Computed values

Calculations on Co3GeSi [Cmcm] (no spin) with LDA (remark: doubtful: it includes the strain energy of another functional's geometry) yield a ΔE vs. the FM-initialized calculation of 2.24 meV per Co atom.